Calculated properties

| Formula | Space group | Case | Functional | Remark | Result |
|---|---|---|---|---|---|
| wurtzite aluminium nitride | P6_3mc | Zr_Al-Y_Al pair, charge 0, spin 1/2, about Cs symmetry, nucleus: Al with 4 N at 1.82 to 1.91 Å, 3.29 Å from the atom with the most spin, mean of 2 alike | PBEsol on HSE06 geometries | - | quadrupole coupling constant C_Q(²⁷Al) 3.29 MHz; local spin population from Voronoi analysis 0.009 electrons |
| single Nb dopant replacing a host atom 4.0 Å under the Rh(110) surface | - | - | r²SCAN+rVV10 on rescaled rev-vdW-DF2 geometries | the same calculation in rev-vdW-DF2 missed its lab check on pure metals | formation energy of substitutional Nb on the Rh site (referenced to the elemental solids) -2.15 eV; energy of segregation from the corresponding site 5.2 Å deep to this site (negative if favorable) -0.12 eV |
| an N vacancy with added O near the interface of Si3N4 on Si(001) | - | 2.1 Å into the amorphous Si3N4 from interface 1 | r²SCAN | one site in one model; includes a wider rearrangement of the stack; the defect moves or rebonds away from this site; not checked against measurements | passivation energy E_pass vs. molecular O2 (E_F = E_v + E_g/2 of Si, exothermic if negative) -6.24 eV; passivation energy ΔE_pass with H2O as precursor and H2 as by-product (negative = exothermic), E_F at midgap of Si -3.75 eV |
| c-elemental silicon | - | Ni_i-Ga_Si pair, N↑ − N↓ equivalent to 1 μB at q = 0 and 0 μB at q = -1 | DD-r²SCAN | - | trap level E_t − E_v (0/-1) 0.59 eV; trap depth E_c − E_t (0/-1) 0.56 eV |
| amorphous Ga-Zn oxide (Ga:Zn = 1:1) | - | O atom (bonded to 1 Ga and 3 Zn; 3.58 Å from the defect) at interstitial H (charge -1; as a hydroxyl; nearest metals Zn at 2.5 Å, Ga at 2.6 Å, Ga at 2.6 Å, Zn at 2.7 Å and Zn at 2.9 Å) | r²SCAN | such values missed their lab check; a learned potential made the glass; metals trap two of the electrons | ¹⁷O quadrupole coupling constant (C_Q) -3.22 MHz; η_Q 0.60 |
| clean AlAs(001)-c(4×4)β | - | reaction Ga(CH3)3(g) → Ga(CH3)2* + CH3* (dissociative adsorption) at the two atoms of one dimer (bare As and bare As), the dimer is the middle one of its block, 1.28 nm² cell | HSE06-D3(BJ)//r²SCAN+rVV10 | not checked against measurements | adsorption energy before reaction (negative if bound) -0.77 eV; energy of the product relative to the separated reactants -1.41 eV |
| amorphous form of In2O3 | - | In atom (bonded to 4 O at 2.00 to 2.12 Å), defect-free quenched configuration #7 | LAK on r²SCAN geometries | such values missed their lab check, which had only other elements; a learned potential made the glass | ¹¹⁵In quadrupolar coupling constant C_Q -199 MHz |
| the reaction Ir(hfac)(CO)2* → Ir(hfac)(CO)* + CO* on Ir(111) precovered with 5.0 O per nm² | - | 1.61 nm² cell, hfac: hexafluoroacetylacetonate | rev-vdW-DF2 | this method missed its lab check on clean surfaces' barriers | E_TS − E_IS, with the adsorbed reactant as initial state 0.45 eV; transition-state energy relative to the gas-phase reactant -1.95 eV; transition-state destabilisation relative to the clean surface, both energies referenced to the gas (positive = less stable) 0.58 eV |